Calculated properties

At the a fit to the RPA's screening (on r²SCAN's bands) level, ZnK3H5 (I4/mcm, tetragonal) shows a reciprocal screening length of 1.20 Å⁻¹. At the r²SCAN level, ReMnBa2O6 (R-3m, rhombohedral) shows a mass density of 7.33 g/cc, an energy above the convex hull of competing phases of 32 meV/atom, a cohesive energy per atom of 5.67 eV/atom and a density of states at the Fermi energy of 0.27 per eV per atom. At the r²SCAN level, AlGaFe (Fdd2, orthorhombic) shows a calculated minimum direct band gap of 0.54 eV. At the r²SCAN+rVV10 level, CoPS (Pmn21) shows an average volume per atom of 13.3 A^3/atom.